Computed values

| Crystal | Space group | System | Theory | Remark | Result |
|---|---|---|---|---|---|
| ScGaAl₂Se₆ | No. 146 | - | MACE-MPA-0 (machine-learned potential) | - | volume per atom 22.0 Å3/atom |
| Co₂PtNi | No. 47 | - | DFT (PBEsol) | - | volume per atom 11.7 Å3/atom |
| GeSi₂ | No. 156 | -1% uniaxial strain along [0001] | DFT (PBE) | - | volume per atom 21.4 Å3/atom |
| ordered AlP₀.₂₅As₀.₅Sb₀.₂₅ | No. 25 | - | DFT (PBE) | without LO-TO splitting | highest phonon wavenumber at q = 0 (without LO–TO splitting) 403 cm^-1 |